Task: estimate the optB86b-vdW on r²SCAN geometries result for an In substitutional on Al (In_Al) in TiAlN2 (I4_1/amd) (alloy with an ordered atomic arrangement) (remark: not checked against measurements).
Answer: solution energy of In relative to bulk In and bulk Al 4.74 eV

Task: estimate the r²SCAN+rVV10 result for the reaction AlMe3 → AlMe2* + Me* (dissociative adsorption) on bare β-Si3N4(0001) (1.50 nm² cell) (remark: not checked against measurements; other bonds change too).
Answer: relative energy of the product (non-interacting reactants taken as zero) -6.11 eV

Task: estimate the LC-ωPBE + transition-state theory with a kT/h prefactor result for a threefold-coordinated Si atom with one dangling bond and three Si neighbours, near the interface between HfSiO4 and Si(001) (0.6 Å into the Si from interface 1, the upper (001) face of Si against HfSiO4, total charge 0, reaction: among the atoms of Si• + HCl, a step that breaks Cl-H and forms Si-H) (remark: one path at one site in one model; a more direct path may be much lower; not checked against measurements).
Answer: log10 of the zero-point-energy-corrected forward reaction frequency in Hz (s⁻¹) at 125 °C 10.7 and log10 of the zero-point-energy-corrected forward reaction frequency in Hz (s⁻¹) at 400 °C 11.8

Task: estimate the DD-RSH-CAM result for interstitial K in cubic Sc2O3 (Ia-3) (remark: the carriers may be the host's own; a lower state may be missing; this method missed its lab check on levels).
Answer: emission bandwidth at 300 K for hole capture by a center of charge 0 0.73 eV

Q: What does r²SCAN+rVV10 give for an SnS-type monolayer of SiGeTe2 (Si and Te above, Ge and Te below) (in a form with the polar displacement turned along the zigzag axis, on the polar form's lattice) (remark: not checked against measurements; the gap closes away from the polar form, so it's sensitive to the k-mesh; the gap closes, so it's sensitive to the k-mesh)?
A: The relative energy E_rel with the polar configuration as reference is 105.03 meV per 4-atom cell.

Task: estimate the DFT-r2SCAN result for an O atom (bonded to 1 In, 1 Ga and 2 Zn; to 1 Ga and 2 Zn without the defect; 3.29 Å from the defect) at interstitial H (charge +1; as a hydroxyl; nearest metals Ga at 2.2 Å, Zn at 2.3 Å, Zn at 2.3 Å, Zn at 2.7 Å and Zn at 2.8 Å) in amorphous In-Ga-Zn-O (In:Ga:Zn = 1:3:6) (remark: not checked against measurements; a learned potential made the glass; includes a lasting rearrangement of the glass; without the cell's charged background, about 0.2 eV higher per unit of positive charge; with the core hole its sign may differ).
Answer: ΔE_B(O 1s, initial state) with respect to the pristine-film O average 0.43 eV and defect-induced initial-state shift in the O 1s binding energy of the same atom 0.78 eV

Task: estimate the DD-r²SCAN result for a vacancy–Be defect pair (V_As–Be_Ga) in GaAs (gallium(III) arsenide) (μ_tot(q = 0) = 0 μB, μ_tot(q = -1) = 1 μB, q = 0 in a metastable atomic configuration) (remark: one charge is never the lowest (negative U)).
Answer: total mass-weighted distortion ΔQ (0/-1) 5.34 amu^½ Å and peak atomic displacement for the 0/-1 charge-state pair 0.59 angstrom

Q: What does LAK on r²SCAN geometries give for an O atom (bonded to 3 In; 3.19 Å from the defect) at interstitial H (charge -1; as H on metal; nearest metals Zn at 1.6 Å, In at 1.9 Å, In at 3.0 Å, In at 3.4 Å and In at 3.5 Å) in amorphous In-Ga-Zn-O (In:Ga:Zn = 3:1:1) (remark: such values missed their lab check; a learned potential made the glass; usually not the lowest form at this charge)?
A: The ¹⁷O quadrupolar coupling constant C_Q is 3.47 MHz.

Q: What does r²SCAN molecular dynamics give for one impact of a neutral 25 eV Cl atom on bare TiN(100) (incident along the normal, on a line that passes 1.08 Å from N at the top and 1.12 Å from Ti 0.2 Å below the top, slab at 0 K, depths below the host's highest atom, negative above it) (remark: the total energy wasn't well conserved; one trajectory, not a mean)?
A: The projectile kinetic energy at 41.5 fs is 1.06 eV, the projectile kinetic energy at 63.1 fs is 1.78 eV, the projectile kinetic energy at 98.7 fs is 2.77 eV, the projectile kinetic energy at 128.5 fs is 2.94 eV, the projectile kinetic energy at 144.7 fs is 2.47 eV and the projectile kinetic energy at 183.3 fs is 2.15 eV.

Task: estimate the HSE06 on r²SCAN+rVV10 geometries result for zinc-blende-type ZnS alloyed with Mg at a cation fraction of 50% (relaxed lattice parameters and positions (zero stress), one Zn24Mg24S48 SQS, no configurational averaging) (remark: this method missed its lab check).
Answer: calculated bandgap (counting any defect levels) 3.9 eV

Task: estimate the HISS + one-dimensional multiphonon theory with HSE06 coupling result for Mn on B's site in cubic BAs (F-43m) (net spin 3 μB at charge +1 and 4 μB at charge 0) (remark: may be a broken-symmetry spin state; the carrier changes its orbital on the way; such values missed their lab check badly, and real capture can be far faster).
Answer: direct multiphonon hole capture cross-section at 300 K, charge state 0 3.2e-14 cm²

Q: What does DFT-HSE06 give for a P–Mn defect pair (P_N–Mn_Ga) in GaN (gallium(III) nitride) (charge +1, spin 3/2, about Cs symmetry, nucleus: N with 1 Mn at 1.89 Å and 3 Ga at 1.98 to 1.99 Å, 1.89 Å from the atom with the most spin)?
A: The principal component of A(¹⁴N) with the smallest absolute value is -1.62 MHz, the ¹⁴N HFC principal value A_ii (second largest in magnitude) is -2.07 MHz, the ¹⁴N HFC tensor principal value of greatest magnitude is -10.0 MHz and the core polarisation term of the ¹⁴N isotropic HFCC is 1.90 MHz.

Q: What does r²SCAN on HSE06 geometries give for an Os substitutional on Sn (Os_Sn) in tetragonal rutile stannic oxide (charge +3, spin 1/2, about D2h symmetry, nucleus: O with 3 Sn at 2.04 to 2.12 Å, 3.76 Å from the atom with the most spin, mean of 4 alike) (remark: in a test radical the isotropic part was over 25% off the all-electron value)?
A: The isotropic hyperfine interaction with the oxygen-17 nucleus is -10.8 MHz and the anisotropic part b of the ¹⁷O hyperfine interaction (A∥ = a_iso + 2b) is -3.62 MHz.

Task: estimate the PBEsol + Landauer transport result for substitutional W on Ni sites at the Σ3 (111)[1-10] STGB in CsCl-structured NiAl (solute coverage 1.76 atoms/nm²) (remark: the same calculation in r2SCAN missed its lab check on pure metals' clean boundaries; may not be converged).
Answer: solute-induced increase in specific grain boundary resistance 0.372 fΩ m², resistance–area product (RA) 1.05 fΩ m², 1 − T̄ (T̄ = mean electron transmission probability) 53.2 % and G/A (Landauer) 0.5064 ×10¹⁵ S/m²

Q: What does a collision-limit estimate on ωB97M(2)//PBE0-D3(BJ) give for the gas-phase reaction MoCl3(NMe2)2 → MoCl3(NMe2) + NMe2 (remark: not checked against measurements)?
A: The log10(k∞,max/s⁻¹) at 300 °C is 0.1 and the log10(k∞,max/s⁻¹) at 400 °C is 2.9.

Task: estimate the optB88-vdW//rev-vdW-DF2 result for the elementary step Co(CH2CCH2)(CO)2* + * → Co(CH2CCH2)(CO)* + CO* on Co(0001) (remark: this method puts whole depositions too far uphill).
Answer: reaction energy for separately adsorbed reactants and products -0.28 eV